Computed values

formula & space group & system & functional & remark & energy of substitution [eV] \\
\hline
tetragonal perovskite HfSrO3 & - & Br-on-O substitution (6-fold site), 1 in 18 & r2SCAN+rVV10 & - & 7.2 \\
YAu2Si2 & I4/mmm & In substituting for Si, 1 in 10 & PBEsol & - & 0.7 \\
InGa3 & P4mm & Cd substituting for In, 1 in 8 & HSE06 & - & 0.0 \\
tetragonal NiPt2Fe & P4/mmm, #123 & In-on-Ni substitution, 1 in 8 & PBEsol & - & 0.1 \\
monoclinic Co3PdSiGe3 & Cm, #8 & Pt-on-Pd substitution, 1 in 4 & PET-OMat-S (machine-learned potential) & - & 0.0 \\
orthorhombic SnSi5C6 & Pmm2, #25 & Ga-on-Sn substitution, 1 in 6 & r2SCAN & doubtful & -0.7 \\
monoclinic Ni3NbTi4Ge4 & Pm, #6 & Cu-on-Ni substitution (3-fold site), 1 in 6 & HSE06 & - & 0.6 \\
monoclinic Cd3SeTe2 & Cm, #8 & As-on-Te substitution (site 3 of 4), 1 in 12 & r2SCAN-L & doubtful: it includes the strain energy of another functional's geometry & 1.6 \\
Chevrel phase Mo6CaSe8 & - & P-on-Se substitution (next to 1 Ca and 3 Mo), 1 in 16 & r2SCAN & - & 1.2 \\
hexagonal Al2Sc & P63/mmc, #194 & Y-on-Sc substitution, 1 in 12 & MACE-MPA-0 (machine-learned potential) & - & 0.0 \\
orthorhombic Ga2GeO5 & Pnnm, #58 & Ta-on-Ge substitution, 1 in 4 & LDA & doubtful: it includes the strain energy of another functional's geometry & -1.9 \\
monoclinic Nb2ScMgN4 & P2/m, #10 & O-on-N substitution (next to 2 Mg, 3 Nb and 1 Sc), 1 in 16 & MACE-MPA-0 (machine-learned potential) & doubtful: the cells may differ in a second way, such as a distortion that only some of them made, so their differences needn't come from the stated change & -2.5 \\
triclinic LiO8 & P-1, #2 & Na-on-Li substitution, 1 in 4 & SOGGA & doubtful: it includes the strain energy of another functional's geometry & 0.2 \\
Pd13B2 & P-1 & Cd substituting for Pd (site 6 of 7), 1 in 26 & SevenNet-0 (machine-learned potential) & - & -0.4 \\
tetragonal In2AgAu7Sb2 & I4/mmm, #139 & Pb-on-Sb substitution, 1 in 4 & PBEsol & - & 0.1 \\
trigonal InKBr3 & P-3, #147 & Rb-on-K substitution (9-fold site), 1 in 8 & LDA & doubtful: it includes the strain energy of another functional's geometry & -0.1 \\